Calculated properties

slab of hexagonal wurtzite GaN(0001) in contact on both sides with the N-terminated surface of short-circuited WN(0001) electrodes, film thickness 8 cation planes, NiAs-structured WN strained in-plane to match the film, atomically sharp interfaces, single-domain state / PBEsol on r2SCAN+rVV10 geometries (remark: the same calculation in r2SCAN+rVV10 missed its lab check; an electrode reconstructed; includes any change in the interface's bonding) / electron barrier change ΔΦ_n upon polarization switching (away from the electrode minus toward it) -0.06 eV
shorted BaTiO₃ FeCAP (P4mm phase, (001) orientation) with SrO-terminated SrRuO₃(001) on both sides, 17 cation planes thick, ending in TiO2, cubic perovskite SrRuO3 strained to fit the film, abrupt single-domain model, with Hf in place of all the outermost cations at its top interface, at the top electrode / LDA on r2SCAN+rVV10 geometries (remark: the same calculation in r2SCAN+rVV10 missed its lab check; a band edge may be pinned at the Fermi level; includes any change in the interface's bonding) / electron barrier change ΔΦ_n upon polarization switching (away from the electrode minus toward it) 0.59 eV
a shorted capacitor of tetragonal (P4mm) PbTiO3 (001) between RuO2-ended SrRuO3(001) electrodes, 17 cation planes thick, ending in PbO, cubic perovskite SrRuO3 strained to fit the film, abrupt single-domain model, with Sr in place of all the outermost cations at its top interface, at the top electrode / spin-polarized r2SCAN+rVV10 on geometries relaxed without spin (remark: the same calculation in r2SCAN+rVV10 missed its lab check; carriers spilled into the film in r2SCAN+rVV10, so barriers and fields reflect a pinned band edge, not the interface; sensitive to spin; a band edge is near the Fermi level in r2SCAN+rVV10, so carriers may spill into the film; includes any change in the interface's bonding) / electron barrier change ΔΦ_n upon polarization switching (away from the electrode minus toward it) 1.78 eV
a shorted capacitor of polar (Pca21) ZrO2 (111) between W(111) electrodes, 6 cation planes thick, bcc W strained to fit the film, abrupt single-domain model, polarization counted from cubic fluorite / TASK on r2SCAN+rVV10 geometries (remark: the same calculation in r2SCAN+rVV10 missed its lab check; the electrode is strained by up to 7.2%; includes any change in the interface's bonding) / electron barrier change ΔΦ_n upon polarization switching (away from the electrode minus toward it) -0.17 eV
a shorted capacitor of wurtzite Al0.75Sc0.25N (0001) between W(110) electrodes, 8 cation planes thick, ordered alloy with zigzag chains of the rarer cation, bcc W strained to fit the film, abrupt single-domain model / TASK on r2SCAN+rVV10 geometries (remark: the same calculation in r2SCAN+rVV10 missed its lab check; the electrode is strained by up to 6.7%; includes any change in the interface's bonding) / electron barrier change ΔΦ_n upon polarization switching (away from the electrode minus toward it) -0.96 eV
polar Pca2_1 HfO₂(001) slab between the N faces of two WN(0001) electrodes shorted together, monodomain ferroelectric 8 cation layers thick, NiAs-phase WN strained to be commensurate with it, sharp interfaces, zero of polarization at cubic fluorite / PBEsol with a finer k-mesh on r2SCAN+rVV10 geometries (remark: the same calculation in r2SCAN+rVV10 missed its lab check; the electrode is strained by up to 6.7%; an electrode reconstructed; includes any change in the interface's bonding) / electron barrier change ΔΦ_n upon polarization switching (away from the electrode minus toward it) -2.34 eV
polar Pca2_1 Hf₀.₅Zr₀.₅O₂(111) slab between the (0001) faces of two ruthenium electrodes shorted together, 6 cation planes thick, ordered alloy, hcp Ru strained to fit the film, abrupt single-domain model, polarization counted from cubic fluorite, with 1/4 O added for each outermost cation at its top interface, at the bottom electrode / RPBE on r2SCAN+rVV10 geometries (remark: the same calculation in r2SCAN+rVV10 missed its lab check; includes any change in the interface's bonding) / electron barrier change ΔΦ_n upon polarization switching (away from the electrode minus toward it) -0.19 eV
polar Pca2_1 Hf₀.₅Zr₀.₅O₂(001) slab between the (110) faces of two molybdenum electrodes shorted together, thickness 8 cation layers, ordered alloy, in-plane biaxial strain +2%, bcc-Mo strained to the film's lattice, single domain, abrupt interfaces, cubic fluorite as the polarization reference / TASK on r2SCAN+rVV10 geometries (remark: the same calculation in r2SCAN+rVV10 missed its lab check; includes any change in the interface's bonding) / electron barrier change ΔΦ_n upon polarization switching (away from the electrode minus toward it) 0.11 eV
shorted MIM capacitor with a wurtzite AlN(0001) dielectric and Al(110) electrodes, film thickness 8 cation planes, face-centered cubic aluminum strained in-plane to match the film, atomically sharp interfaces, single-domain state / LDA on r2SCAN+rVV10 geometries (remark: the same calculation in r2SCAN+rVV10 missed its lab check; includes any change in the interface's bonding) / electron barrier change ΔΦ_n upon polarization switching (away from the electrode minus toward it) -0.04 eV
polar Pca2_1 Hf₀.₅Zr₀.₅O₂(001) slab between the W faces of two WN(0001) electrodes shorted together, 8-cation-layer film, cation-ordered, WN electrodes (NiAs structure) strained to the film's lattice, monodomain, sharp interfaces, polarization referenced to the cubic fluorite phase / TASK on r2SCAN+rVV10 geometries (remark: the same calculation in r2SCAN+rVV10 missed its lab check; the electrode is strained by up to 7.2%; includes any change in the interface's bonding) / electron barrier change ΔΦ_n upon polarization switching (away from the electrode minus toward it) 0.05 eV
a shorted capacitor of polar (Pca21) HfO2 (001) between Ti-ended TiN(111) electrodes, 8 cation planes thick, rock-salt TiN strained to fit the film, abrupt single-domain model, polarization counted from cubic fluorite / RPBE on r2SCAN+rVV10 geometries (remark: the same calculation in r2SCAN+rVV10 missed its lab check; includes any change in the interface's bonding) / electron barrier change ΔΦ_n upon polarization switching (away from the electrode minus toward it) 0.00 eV
polar Pca2_1 Hf₀.₅Zr₀.₅O₂(001) slab between the (110) faces of two tungsten electrodes shorted together, 8 cation planes thick, ordered alloy, bcc W strained to fit the film, abrupt single-domain model, polarization counted from cubic fluorite, with W in place of all the outermost cations and 1 O added for each outermost cation at its top interface, at the bottom electrode / r2SCAN+rVV10 (remark: this method missed its lab check; includes any change in the interface's bonding) / electron barrier change ΔΦ_n upon polarization switching (away from the electrode minus toward it) -0.45 eV / n-type SBH difference between polarization states (away from minus toward the electrode, scaled to large film thickness) -0.47 eV / eff. screening length -0.038 Å